Task: estimate the r2SCAN meta-GGA result for LiLuSiCO6 (space group R3) (remark: doubtful: the cell and its end members may not have kept one structure).
Answer: energy relative to the composition-weighted average of LiLuC2O6 and LiLuSi2O6 in their R-3 forms 108.0 meV per atom